DFT results

Si2H6 adsorbed on Ru(0001) precovered with 1.3 hfac per nm², 1.59 nm² cell, hfac: hexafluoroacetylacetonate by rev-vdW-DF2 (remark: an adsorbed state may be short-lived; only a state on top of the layer, and a chemisorbed one may have been missed; it may split as it lands) -> longest Si-H bond length within the adsorbate 1.50 Å, Si-Si bond length within the adsorbate 2.35 Å
Si3H8 adsorbed on Si-terminated NiSi2(111) precovered with 8.7 Cl per nm², 1.15 nm² cell by rev-vdW-DF2 (remark: the surface itself rearranges) -> longest Si-H bond length within the adsorbate 1.50 Å, Si-Si bond length within the adsorbate 2.35 Å
SiH4 adsorbed on the Ni/Si-terminated (111) surface of NiSi precovered with 1.3 iPr-amd per nm², 1.54 nm² cell, iPr-amd: N,N'-diisopropylacetamidinate by rev-vdW-DF2 (remark: an adsorbed state may be short-lived) -> longest Si-H bond length within the adsorbate 1.50 Å